First-principles data

compound, space group, theory, result
Ba2ZnSbN, P2_1/m, r2SCAN+rVV10, Sb quadrupolar coupling constant CQ (absolute value) 110 MHz; position of the highest-frequency peak in the antimony NQR spectrum 29.7 MHz; electric field gradient (EFG) Vzz at nitrogen nuclei -2.02 ×10²¹ V/m²; EFG asymmetry parameter η at the N site 0.94; N quadrupolar coupling constant CQ (absolute value) 0.999 MHz; position of the highest-frequency peak in the nitrogen NQR spectrum 0.983 MHz
YTiO3F, C2/m, r2SCAN, electric field gradient (EFG) Vzz at fluorine nuclei -2.22 ×10²¹ V/m²; EFG asymmetry parameter η at the F site 0.17
MgPtAl2, Cmcm, r2SCAN, Fermi-level DOS including spin-orbit effects 0.30 per eV per atom; cohesive energy with SOC 4.27 eV per atom
Tl5Te2Br, I4/mcm, r2SCAN+rVV10 shifted to the HSE06 gap, calculated optical absorption onset relative to Eg 0.94 eV; absorption threshold for vertical transitions at α = 10 μm⁻¹ 1.77 eV; direct absorption coefficient at 589 nm 19 per μm; η_max of an ideal 0.5 μm thick solar cell (direct transitions only) 3.1 %
MgPdPtCu, Pmmm, r2SCAN, elastic stiffness constant C11 161 GPa; elastic stiffness constant C12 146 GPa; elastic stiffness constant C13 145 GPa; elastic stiffness constant C22 217 GPa; elastic stiffness constant C23 104 GPa; elastic stiffness constant C33 219 GPa
TcSO6F, P21/c, r2SCAN+rVV10 shifted to the HSE06 gap, "refractive index (589 nm, nearly ⊥ bc plane) 1.80; nb(589 nm) 2.04; principal index of refraction at λ = 589 nm with vibration direction 9° from c 2.13"
Mn2Cu3Ge, P6_3/mmc, r2SCAN, volume scaling exponent of the magnetic moment 0.43; bulk modulus B 122 GPa
BiInO3, R3c, r2SCAN, "in-plane (ab) hole effective mass 2.8 mₑ; m*h,∥c 3.0 mₑ"